Calculated properties

Compound, Space group, Method, Remark, ΔH_mix relative to Li3TlTe3 (Pm-3m) and Na3TlTe3 (Pm-3m) [meV/atom]
NaLi2TlTe3, P4/mmm, DFT-LDA, doubtful: it includes the strain energy of another functional's geometry, 4.332